Calculated properties

Ti<sub>6</sub>CrCo<sub>5</sub>(132) surface (space group Cmmm) by DFT (r2SCAN) -> WF 4.28 eV